Simulation summary

Calculations on an unsupported (001) nanosheet comprising 6 cationic layers of t-ZrO<sub>2</sub> (P42/nmc) (indexed using lattice constants 3.6 × 3.6 × 5.2 Å, O-to-N exchange, 1 × (3 O out, 2 N in) per face per lateral cell of 26 Å²) with r2SCAN on r2SCAN+rVV10 geometries (remark: not checked against measurements) yield an energy of the crystal that it was cut from relative to the bulk monoclinic (P21/c) phase of 79.8 meV per cation.
Calculations on a free-standing (001) film of 8 cation layers cut from polar orthorhombic (Pca21) HfO2 (polar axis c, in-plane lattice relaxed, with areas as cut, bare, faces named by its polarization as cut) with one-shot HSE06 on r2SCAN+rVV10 orbitals and geometries (remark: not checked against measurements) yield an energy of the crystal that it was cut from relative to the bulk monoclinic (P21/c) phase of 71.9 meV per cation.